Simulation summary

- PaAc2NaSe6 (space group No. 146): r²SCAN+rVV10 Bader volume averaged over Na sites 9.2 Å^3, Bader volume averaged over Ac sites 27.7 Å^3, Bader volume averaged over Pa sites 19.8 Å^3, Bader volume averaged over Se sites 38.5 Å^3
- Y2S6O21 (space group No. 2): r²SCAN shifted to the HSE06 gap photon energy hν at the 1 per micron onset of direct absorption 7.59 eV, computed absorption threshold measured from the band-gap energy 0.20 eV, photon energy hν at the 10 per micron onset of direct absorption 8.14 eV, linear absorption coefficient (direct transitions, 589 nm) 0.00 per μm, ideal solar cell efficiency for a 0.5 μm thick absorber with direct absorption only 0.0 %